Computed values

When Na on Mg's site next to a vacancy of Mg in MgO (space group Fm-3m) (charge 0, spin 3/2, about Cs symmetry, nucleus: Mg with 6 O at 2.00 to 2.22 Å, 4.7 Å from the atom with the most spin) is calculated with HSE06, the quadrupole coupling eQVzz/h of ²⁵Mg is 5.33 MHz, the field-gradient asymmetry η is 0.12, the net spin on the atom (in its Voronoi cell) is 0.007 electrons, the net s spin on the atom (in its PAW sphere) is -0.002 electrons, the net p spin on the atom (in its PAW sphere) is 0.001 electrons and the net d spin on the atom (in its PAW sphere) is 0.003 electrons.